When the reaction C6H15Si* + H2O → C6H16OSi + H* at a full inhibitor layer of butyl(dimethylamino)dimethylsilane (bound by SiMe2(nBu)(NMe2) + H* → SiC6H15* + C2H7N; 2.5 per nm²) on non-crystalline HfO2 with 6.7 surface OH groups per square nanometer (surface cell area 1.19 nm², p = 10 Pa) is calculated with transition-state theory on ωB97M-V//r²SCAN+rVV10 (remark: r2SCAN+rVV10 missed its lab check on layers' densities and losses; one patch of a glass that a learned potential made; other bonds change too; the loss may only thin the layer; the saddle may be that of another motion; with estimated vibrations), the log10 of the net rate per site in s⁻¹, ignoring competing reactions (150 °C) is -7.2, the log10 of the net rate per site in s⁻¹, ignoring competing reactions (250 °C) is -4.2, the log10 of the net rate per site in s⁻¹, ignoring competing reactions (350 °C) is -2.2 and the log10 of the net rate per site in s⁻¹, ignoring competing reactions (450 °C) is -1.0.
When the reaction [C10H22Si]H* + RuO4 → [C10H22Si]ORuO2(OH)* at a full inhibitor layer of (dimethylamino)dimethyl(octyl)silane (bound by SiMe2(nOct)(NMe2) + H* → SiC10H23* + C2H7N; 2.8 per nm²) on non-crystalline SiO2 with 4.1 surface OH groups per square nanometer (surface cell area 1.45 nm², p = 10 Pa) is calculated with transition-state theory on optB88-vdW//r²SCAN+rVV10 (remark: not checked against measurements; one patch of a glass that a learned potential made; the reference layer relaxed to a lower form; the slab has a lower form; with estimated vibrations), the log10 of the net rate per site in s⁻¹, ignoring competing reactions (150 °C) is -3.5, the log10 of the net rate per site in s⁻¹, ignoring competing reactions (250 °C) is -2.8 and the log10 of the net rate per site in s⁻¹, ignoring competing reactions (350 °C) is -3.9.
We ran transition-state theory on r²SCAN+rVV10 on the reaction [C6H5N]H* + Ta(NtBu)(NMe2)3 → [C6H5N]Ta(NtBu)(NMe2)2* + HNMe2 (Ta(NtBu)(NMe2)3 = (tert-butylimido)tris(dimethylamido)tantalum) at a full inhibitor layer of aniline (bound by aniline → C6H6N* + ½ H2; 2.7 per nm²) on bare W(110) (1.48 nm² cell, gas at 10 Pa) (remark: not checked against measurements; with estimated vibrations) and found that its log10 of the net rate per site in s⁻¹, ignoring competing reactions (150 °C) is -10.5, its log10 of the net rate per site in s⁻¹, ignoring competing reactions (250 °C) is -9.8 and its log10 of the net rate per site in s⁻¹, ignoring competing reactions (350 °C) is -9.3.
We ran transition-state theory on r²SCAN+rVV10 on the reaction O-H* + Hf(NMe2)4 → O-Hf(NMe2)3* + HNMe2 (Hf(NMe2)4 = tetrakis(dimethylamido)hafnium) at a full inhibitor layer of 3-hexyne (bound by hexyne + H* → C6H11*; 3.1 per nm²), less one molecule per cell, on TiN(111) capped by 1 ML O in the next-layer N positions, with one in three O bearing H (surface cell area 1.62 nm², p = 10 Pa) (remark: not checked against measurements; from a constrained structure, not a true saddle; other bonds change too; with estimated vibrations) and found that its log10 of the net rate per site in s⁻¹, ignoring competing reactions (150 °C) is -13.4, its log10 of the net rate per site in s⁻¹, ignoring competing reactions (250 °C) is -11.9 and its log10 of the net rate per site in s⁻¹, ignoring competing reactions (350 °C) is -10.8.
We ran transition-state theory on rev-vdW-DF2//r²SCAN+rVV10 on the reaction C2H5S* + H2 → C2H6S + H* at a full inhibitor layer of diethyl sulfide (bound by Et2S → C2H5S* + C2H5*; 2.5 per nm²) on Ru(0001) (clean surface) (surface cell area 1.57 nm², p = 10 Pa) (remark: r2SCAN+rVV10 missed its lab check on layers' densities and losses; a bond of the adsorbed molecule is much longer than in the gas; the loss may only thin the layer; the reference surface relaxed to a lower form) and found that its log10 of the net rate per site in s⁻¹, ignoring competing reactions (150 °C) is -10.9, its log10 of the net rate per site in s⁻¹, ignoring competing reactions (250 °C) is -7.4, its log10 of the net rate per site in s⁻¹, ignoring competing reactions (350 °C) is -5.0 and its log10 of the net rate per site in s⁻¹, ignoring competing reactions (450 °C) is -3.5.